Calculated properties

Task: estimate the PBE+D3(BJ) result for the ordered Sn$_{0.5}$Ge$_{0.5}$O$_2$(0 1 0) surface (space group Cmmm, orthorhombic) (9.8 Å thick layer) (remark: doubtful: it includes the strain energy of another functional's geometry).
Answer: specific surface energy 1.34 J/m2

Q: What does DFT-PBEsol give for the B1 InP(1 1 0) surface (3.9 Å thick layer) (remark: doubtful: it includes the strain energy of another functional's geometry)?
A: The specific surface energy is 0.60 J/m2.
As measured, InP (F-43m) has a surface energy of 0.86 J/m² (single crystal, (110) face, indentation bend fracture).

Q: What does AM05 give for the MgPbO$_2$(1 0 0) surface (space group P4/nmm, tetragonal) (8.0 Å thick layer) (remark: doubtful: it includes the strain energy of another functional's geometry)?
A: The specific surface energy is 0.67 J/m2.

Task: estimate the DFT-PBEsol result for the InAlPAs(0 1 0) surface (space group Cc, monoclinic) (4.1 Å thick layer).
Answer: specific surface energy 0.61 J/m2

Task: estimate the DFT-r2SCAN result for the Tl$_2$AlInSe$_4$(1 0 0) surface (space group I$\bar{4}$2m, tetragonal) (8.0 Å thick layer).
Answer: specific surface energy 0.19 J/m2

Task: estimate the DFT-PBEsol result for the PtSeTe(0 1 0) surface (space group Cm, monoclinic) (5.9 Å thick layer).
Answer: specific surface energy 0.86 J/m2

Task: estimate the DFT-r2SCAN result for the (010) surface of CaAg (space group Cmcm) (5.7 Å film) (remark: doubtful: it includes the strain energy of another functional's geometry).
Answer: specific surface energy 0.55 J/m2

Q: What does rev-vdW-DF2 give for the (100) surface of FeB-type TiSi (space group Pnma) (16.3 Å film) (remark: doubtful: it includes the strain energy of another functional's geometry)?
A: The specific surface energy is 2.58 J/m2.

Task: estimate the DFT-PBE result for the (100) surface of Na2Au (space group I4/mcm) (7.4 Å film).
Answer: specific surface energy 0.37 J/m2

Task: estimate the PBE+rVV10L result for the CuBiOTe(1 0 0) surface (space group P4/nmm, tetragonal) (6.0 Å thick layer) (remark: doubtful: it includes the strain energy of another functional's geometry).
Answer: specific surface energy 0.58 J/m2

Q: What does DFT-r2SCAN give for the ε-FeSi-type NiSi(0 0 1) surface (6.7 Å thick layer) (remark: doubtful: it includes the strain energy of another functional's geometry)?
A: The specific surface energy is 0.97 J/m2.

Q: What does DFT-PBE give for the (10-10) surface of BaCu (space group P63/mmc) (7.7 Å film)?
A: The specific surface energy is 0.57 J/m2.

Task: estimate the PET-OMAD-S (machine-learned potential) result for the (001) surface of Ta2NbC3 (space group Immm) (14.3 Å film).
Answer: specific surface energy 3.51 J/m2

Q: What does vdW-DF-C09 give for the (001) surface of W2MoSi6 (space group C222) (19.8 Å film) (remark: doubtful: it includes the strain energy of another functional's geometry)?
A: The specific surface energy is 2.51 J/m2.

Q: What does WC give for the MgSnN$_2$(11$\bar{2}$0) surface (space group P$\bar{6}$m2, hexagonal) (5.6 Å thick layer)?
A: The specific surface energy is 1.17 J/m2.

Task: estimate the DFT-PBEsol result for the PdNi(10$\bar{1}$0) surface (space group R$\bar{3}$m, rhombohedral) (5.4 Å thick layer).
Answer: specific surface energy 2.08 J/m2